Calculated properties

At the r2SCAN+rVV10 level, a C atom (in a molecule with no bond to the surface; bonded to 2 H and 2 C; one of 2 alike) of intact adsorbed BuPO3H2 on amorphous SiO2 with 4.1 Si-CH3 per nm² (coverage 0.69 per nm²) (remark: one small patch, and a learned potential made the glass) shows a d(C–H) of 1.10 Å, a C–C bond length of 1.52 Å and a z coordinate relative to the highest non-hydrogen atom of the slab without adsorbate of 1.9 Å.
At the r2SCAN+rVV10 level, a C atom (bonded to 3 H and S) of intact adsorbed MeSO3H on Ru(0001)-p(2×2)-O (θ = 1/4, hcp sites) (θ = 0.99 nm⁻²) (remark: at best metastable, as a reacted form is lower) shows a d(C–H) of 1.09 Å, a d(C–S) of 1.76 Å and a z coordinate relative to the highest non-hydrogen atom of the slab without adsorbate of 2.5 Å.
According to r2SCAN+rVV10, a C atom (bonded to 2 H, O and C; one of 4 alike) of intact adsorbed Hf(OEt)4 on hydroxylated alpha-phase Al₂O₃ (0001) with 15.3 × 10¹⁴ bridging OH groups per cm² (θ = 0.73 nm⁻²) has a d(C–H) of 1.10 Å, a d(C–O) of 1.41 Å, a C–C bond length of 1.52 Å and a z coordinate relative to the highest non-hydrogen atom of the slab without adsorbate of 3.1 Å.